Computed values

| Compound | Symmetry | Case | Theory | Remark | Result |
|---|---|---|---|---|---|
| chalcopyrite copper indium disulfide | - | point defect Hf_Cu, site fraction 1/8 | GAM | doubtful: it includes the strain energy of another functional's geometry | substitution energy 1.60 eV |
| YCrPt6 | P4/mmm | neutral Pt vacancy (next to 4 Cr and 8 Pt), 32-atom cell | r2SCAN | doubtful | total spin moment ms of the cell 11.21 μB |
| hexagonal HfNi₃Ge₂ | P6₃/mmc | (101̄0)-oriented surface, 3.5 Å thick film | r²SCAN+rVV10 | - | E_vac − EF 4.60 eV |
| NaSrRhF6 | P312 | neutral F vacancy, 27-atom cell, from the pure elements | PBEsol | - | energy of formation 4.42 eV |
| Y3PdCu2 | P4/mmm | (110) surface, 9.7 Å film | mBEEF | - | near-Fermi-level density of states (DOS, window half-width ≈ 0.2 eV) 0.825 states/eV per atom |
| cubic PbNbF₆ | Fm3̄m | (110)-oriented surface, 9.4 Å thick film | HSE06 | doubtful: a missing or small moment may come from starting with too little spin, or none | calculated Eg 0.00 eV |
| cubic Cs₂SiH₆ | Fm3̄m | (110)-oriented surface, 8.9 Å thick film | N12 | - | ionisation energy 3.93 eV |
| rhombohedral FeCo₃ | R3̄m | neutral point defect Va_Co (next to 9 Co and 3 Fe), 36-atom host supercell, Fe-rich regime | PBEsol | - | energy of formation 2.08 eV |
| triclinic Ca₂MoN₃ | P1̄ | (001)-oriented surface, 11.8 Å thick film | PBEsol | - | ionisation energy 4.40 eV |
| SrS3 | Aea2 | (100) surface, 10.1 Å film | optB88-vdW | - | surface energy γ 0.50 J/m² |
| rhombohedral lithium hexafluoroplumbate(IV) | R3 | neutral point defect Va_F (site 2 of 2), 36-atom supercell, referenced to the pure elements | HSE06 | - | energy of formation 2.80 eV |
| Mg3HgSe4 | Cm | - | r2SCAN | - | average volume per atom 27.1 Å^3/atom |
| hexagonal Ti₃Nb₃GeSi₂ | P6̄2m | - | r2SCAN | - | near-Fermi-level density of states (DOS, window half-width ≈ 0.2 eV) 0.748 states/eV per atom |
| CuV2F12 | P-1 | sheet, 1 layer | r²SCAN+D3(BJ)-ATM | - | maximum site-projected spin moment 0.797 μB |
| SrCaSn | F-43m | (110) surface, 8.2 Å film | HSEsol | - | calculated minimum direct energy gap 0.591 eV |
| monoclinic YSc₆InN₈ | C2/m | point defect O_N (next to 4 Sc and 2 Y), site fraction 1/16 | r²SCAN+rVV10 | - | substitution energy -3.07 eV |
| orthorhombic Ag₂SnS₂Se | Cmc2₁ | (100)-oriented surface, 12.2 Å thick film | HSE06 | - | surface energy γ 0.12 J/m² |
| monoclinic In₃Ga₂AsSb₄ | Cm | (010)-oriented surface, 8.9 Å thick film | r2SCAN | - | surface energy γ 0.49 J/m² |
| Y4Ir4Ga | C2/m | neutral Y vacancy (6-fold site), 27-atom cell, from the pure elements | HSE06 | doubtful: it includes the strain energy of another functional's geometry | energy of formation 4.17 eV |
| trigonal SrNiTeO₆ | P312 | (112̄0)-oriented surface, 10.0 Å thick film | r²SCAN+rVV10 | doubtful: the cells may be in different spin or electronic states, so their differences needn't come from the stated change | ionisation energy 6.31 eV |
| tetragonal CaZn₂Al₂ | I4/mmm | neutral point defect Va_Ca, 25-atom supercell, referenced to the pure elements | LDA | doubtful: it includes the strain energy of another functional's geometry | energy of formation 3.48 eV |
| triclinic Fe₄As₄TeSe₃ | P1 | - | PBEsol | doubtful | harmonic average of the effective mass of holes over crystal directions 1.464 m_0 |
| Sc3In3Al2N8 | C2 | Cd substituting for Sc (site 3 of 3), 1 in 6 | HSE06 | - | calculated largest energy gap near the Fermi level 2.632 eV; calculated highest occupied to lowest unoccupied eigenvalue gap 0.000 eV |
| trigonal Bi₂SSeCl₂ | P3m1 | - | HSE06+D3 | - | length of lattice vector a 4.062 Å; lattice parameter c 12.45 Å |
| triclinic Pb₆SnS₃Se₄ | P1 | neutral point defect Va_Pb (site 2 of 6), 28-atom simulation cell | HSE12s | - | calculated largest energy gap near the Fermi level 0.706 eV; calculated highest occupied to lowest unoccupied eigenvalue gap 0.706 eV |
| tetragonal SrCaMg₈Ge₆ | I4/mmm | - | HSE06 | doubtful: it includes the strain energy of another functional's geometry | heat of formation -0.40 eV atom⁻¹ |
| ScNbB3 | Cmcm | neutral B vacancy (site 1 of 3), 50-atom cell, from the pure elements | PBEsol | - | energy of formation 3.32 eV |
| hexagonal Hf₃Au₂CuAl₃ | P6̄2m | (101̄0)-oriented surface, 5.8 Å thick film | HISS | - | near-Fermi-level density of states (DOS, window half-width ≈ 0.2 eV) 0.648 states/eV per atom |
| Mg2AlBiO6 | R3 | - | RS-DDH | doubtful | calculated largest energy gap near the Fermi level 3.688 eV |
| trigonal Mg₃RhPt₂In₃ | P31m | neutral point defect Pt_Rh, 54-atom simulation cell | PBEsol | - | near-Fermi-level density of states (DOS, window half-width ≈ 0.4 eV) 0.428 states/eV per atom |
| tetragonal PtNi₃Al₄ | I4/mmm | neutral point defect Va_Pt, 32-atom supercell, referenced to the pure elements | HSE06 | doubtful: it includes the strain energy of another functional's geometry | energy of formation 2.36 eV |
| monoclinic Ga₂AlB₂As₅ | Cm | (010)-oriented surface, 5.6 Å thick film | MACE-MPA-0 (machine-learned potential) | - | surface energy γ 0.46 J/m² |